Computed values

r2SCAN with HSE06 band edges run on monoclinic IrSbAs (space group P2₁/c), N incorporated on the As sublattice (N_As), in the growth environment that most promotes this defect (remark: further charges may be stable) finished: formation energy with Fermi level in mid gap = 3.46 eV
r2SCAN with HSE06 band edges run on thortveitite-type In₂Si₂O₇, interstitial H (Hᵢ), in the growth environment that most promotes this defect finished: formation energy with Fermi level in mid gap = 0.19 eV